Calculated properties

Q: What does rev-vdW-DF2 give for an ordered monolayer of the phosphonic acid C11H23O3P (R-PO(OH)2 → RPO3H* + H*, R = undec-10-enyl, H* on a surface anion) on bare rutile SnO2(110) (4.66 molecules per nm², 2 per cell) (remark: this kind of calculation missed its lab check; sensitive to the slab's thickness; such tilts were far too large; not every molecule is bonded to the surface; protons moved, so the layer isn't quite the equation's product)?
A: The average tail tilt angle from the surface normal is 37 deg.

Q: What does rev-vdW-DF2 give for an ordered monolayer of the alkene C13H24 (Si-H* + R-CH=CH2 → Si-CH2CH2R*, R = undec-10-enyl) on H/Si(111) (1 ML, on-top sites) (coverage 5.21 molecules nm⁻², 2 per surface cell) (remark: this kind of calculation missed its lab check; such tilts were far too large)?
A: The average tail tilt angle from the surface normal is 3 deg.

Task: estimate the rev-vdW-DF2 result for an ordered monolayer of the sulfonic acid C18H38O3S (R-SO3H → RSO3* + H*, R = octadecyl, H* on a surface anion) on bare AlN(10-10) (4.32 molecules per nm², 2 per cell) (remark: this kind of calculation missed its lab check; such tilts were far too large).
Answer: average tail tilt angle from the surface normal 42 deg

Task: estimate the rev-vdW-DF2 result for an ordered monolayer of the carboxylic acid C7H6O2 (R-COOH → RCOO* + ½ H2, R = phenyl) on clean Cu(110) (coverage 4.46 molecules nm⁻², 2 per surface cell) (remark: this kind of calculation missed its lab check; such tilts were far too large).
Answer: average tail tilt angle from the surface normal 21 deg

Task: estimate the rev-vdW-DF2 result for an ordered monolayer of the sulfonic acid C6H6O3S (R-SO3H → RSO3* + ½ H2, R = phenyl) on clean Rh(111) (coverage 4.6 molecules nm⁻², 2 per surface cell) (remark: this kind of calculation missed its lab check; such tilts were far too large).
Answer: average tail tilt angle from the surface normal 1 deg

Q: What does rev-vdW-DF2 give for an ordered monolayer of the thiol C7H8S (R-SH → RS* + H*, R = benzyl, H* on a surface anion) on adsorbate-free GaN(10-10) (coverage 2.43 molecules nm⁻², 2 per surface cell) (remark: this kind of calculation missed its lab check; such tilts were far too large)?
A: The average tail tilt angle from the surface normal is 60 deg.

Task: estimate the rev-vdW-DF2 result for an ordered monolayer of the sulfonic acid C8H18O3S (R-SO3H → RSO3* + H*, R = octyl, H* on a surface anion) on adsorbate-free RuO2(110) (coverage 5.1 molecules nm⁻², 2 per surface cell) (remark: this kind of calculation missed its lab check; r2SCAN+rVV10's magnetism here may be an artefact; such tilts were far too large; not every molecule is bonded to the surface; protons moved, so the layer isn't quite the equation's product; without spin, though the layer may be magnetic).
Answer: average tail tilt angle from the surface normal 25.5 deg

Q: What does rev-vdW-DF2 give for an ordered monolayer of the thiol C18H38S (R-SH → RS* + ½ H2, R = octadecyl) on clean Ta(110) (coverage 5.21 molecules nm⁻², 2 per surface cell) (remark: this kind of calculation missed its lab check; such tilts were far too large)?
A: The average tail tilt angle from the surface normal is 28.5 deg.

Q: What does rev-vdW-DF2 give for an ordered monolayer of the alcohol C18H38O (R-OH → RO* + ½ H2, R = octadecyl) on clean Al(111) (coverage 4.15 molecules nm⁻², 2 per surface cell) (remark: this kind of calculation missed its lab check; such tilts were far too large)?
A: The average tail tilt angle from the surface normal is 42.5 deg.

Q: What does rev-vdW-DF2 give for an ordered monolayer of the alcohol C18H38O (R-OH → RO* + H*, R = octadecyl, H* on a surface anion) on clean wurtzite ZnO(10-10) (coverage 4.47 molecules nm⁻², 3 per surface cell) (remark: this kind of calculation missed its lab check; such tilts were far too large; protons moved, so the layer isn't quite the equation's product)?
A: The average tail tilt angle from the surface normal is 40.7 deg.

Task: estimate the rev-vdW-DF2 result for an ordered monolayer of the amine C4H11N (R-NH2 → RNH2*, R = butyl) on bare tetragonal SrTiO3(001), SrO-ended (coverage 4.95 molecules nm⁻², 3 per surface cell) (remark: this kind of calculation missed its lab check; such tilts were far too large).
Answer: average tail tilt angle from the surface normal 35.7 deg

Task: estimate the rev-vdW-DF2 result for an ordered monolayer of the amine C18H39N (R-NH2 → RNH2*, R = octadecyl) on adsorbate-free W2N(001) (tetragonal, β-Mo2N prototype) (coverage 3.64 molecules nm⁻², 2 per surface cell) (remark: this kind of calculation missed its lab check; such tilts were far too large).
Answer: average tail tilt angle from the surface normal 52 deg